First-principles data

- CuGa2AsTe2 [I-4m2]: r²SCAN+rVV10 minimum directional electron effective mass 0.07 m₀, electron effective mass in the heaviest direction 0.07 m₀, energy separation to the next conduction band at the CBM 0.70 eV, minimum interband spacing to the next-higher band over near-edge electron states 0.62 eV, energy separation between the CBM and the opposite-spin conduction band edge 0.00 eV, minimum eigenvalue of the hole effective-mass tensor 0.32 m₀
- indium(II) sulfide [Pnnm]: r2SCAN minimum directional electron effective mass 0.23 m₀, electron effective mass in the heaviest direction 0.75 m₀, energy separation to the next conduction band at the CBM 0.90 eV, minimum interband spacing to the next-higher band over near-edge electron states 0.48 eV, energy separation between the CBM and the opposite-spin conduction band edge 0.00 eV, minimum eigenvalue of the hole effective-mass tensor 0.38 m₀; vs experiment: electron mass 0.4 m_e (orthorhombic)
- GeSiTe3 [C2/m]: r²SCAN+rVV10 minimum directional electron effective mass 0.12 m₀, electron effective mass in the heaviest direction 4.30 m₀, energy separation to the next conduction band at the CBM 0.39 eV, minimum interband spacing to the next-higher band over near-edge electron states 0.32 eV, energy separation between the CBM and the opposite-spin conduction band edge 0.00 eV, minimum eigenvalue of the hole effective-mass tensor 0.26 m₀
- SrSbO2Cl [Cmcm]: r²SCAN+rVV10 minimum directional electron effective mass 0.55 m₀, electron effective mass in the heaviest direction 1.24 m₀, energy separation to the next conduction band at the CBM 1.12 eV, minimum interband spacing to the next-higher band over near-edge electron states 0.82 eV, energy separation between the CBM and the opposite-spin conduction band edge 0.00 eV, minimum eigenvalue of the hole effective-mass tensor 1.08 m₀